Simulation summary

[B3LYP-D4/C-PCM with 12 explicit outer waters] CaCl(H₂O)₆⁺ (aq), pentagonal bipyramidal, singlet: mean bond length from Ca to Cl = 2.767 Å, mean bond length from Ca to water = 2.473 Å, number of hydrogen bonds donated to the outer waters = 11, number of hydrogen bonds accepted from the outer waters = 7